Simulation summary

At the PET-OMAD-S (machine-learned potential) level, WPt4 in I4/m shows a G<sub>VRH</sub> of 105.9 GPa, an aggregate Young's modulus Y (VRH) of 282.1 GPa, a C11 of 399.3 GPa, a C12 of 200.1 GPa, a C13 of 233.9 GPa and a C33 of 391.0 GPa. According to PET-OMat-S (machine-learned potential), ZnMoO<sub>4</sub> in Cmcm has a G<sub>VRH</sub> of 29.68 GPa, an aggregate Young's modulus Y (VRH) of 76.12 GPa, a polycrystalline Poisson's ratio ν (Hill average) of 0.282, a polycrystalline longitudinal sound velocity of 4.656 km/s, a transverse acoustic velocity v<sub>T</sub> in polycrystalline form of 2.564 km/s and a Debye temperature from elastic constants of 354.6 K. At the PET-OMat-S (machine-learned potential) level, Y<sub>5</sub>CuIn<sub>4</sub> in P4/mmm shows a G<sub>VRH</sub> of 29.23 GPa, an aggregate Young's modulus Y (VRH) of 75.07 GPa, a C11 of 87.80 GPa, a C12 of 36.58 GPa, a C13 of 49.30 GPa and a C33 of 75.97 GPa. According to PET-OMat-S (machine-learned potential), WRuNi<sub>2</sub>Ge<sub>2</sub> in P4mm has a G<sub>VRH</sub> of 38.63 GPa, an aggregate Young's modulus Y (VRH) of 109.0 GPa, a C11 of 215.0 GPa, a C12 of 205.2 GPa, a C13 of 171.8 GPa and a C33 of 310.6 GPa. At the PET-OMAD-S (machine-learned potential) level, Cs<sub>2</sub>CaCd<sub>2</sub>S<sub>4</sub> in C2/m shows a G<sub>VRH</sub> of 15.97 GPa, an aggregate Young's modulus Y (VRH) of 40.34 GPa, a polycrystalline Poisson's ratio ν (Hill average) of 0.263, a polycrystalline longitudinal sound velocity of 3.376 km/s, a transverse acoustic velocity v<sub>T</sub> in polycrystalline form of 1.914 km/s and a Debye temperature from elastic constants of 208.9 K. According to MACE-MPA-0 (machine-learned potential), Ta<sub>4</sub>WC<sub>4</sub> in I4/m has a G<sub>VRH</sub> of 155.7 GPa, an aggregate Young's modulus Y (VRH) of 398.9 GPa, a C11 of 488.7 GPa, a C12 of 190.0 GPa, a C13 of 182.4 GPa and a C33 of 672.3 GPa. At the SevenNet-l3i5 (machine-learned potential) level, Ba<sub>6</sub>TiO<sub>8</sub> in Fm-3m shows a G<sub>VRH</sub> of 39.58 GPa, an aggregate Young's modulus Y (VRH) of 100.3 GPa, a C11 of 127.2 GPa, a C12 of 44.04 GPa, a C44 of 38.29 GPa and a polycrystalline Poisson's ratio ν (Hill average) of 0.267. At the GGA-PBEsol level, Rb<sub>2</sub>SnH<sub>5</sub>F in I4mm shows a G<sub>VRH</sub> of 6.98 GPa, an aggregate Young's modulus Y (VRH) of 18.18 GPa, a C11 of 27.26 GPa, a C12 of 10.95 GPa and a C13 of 9.98 GPa.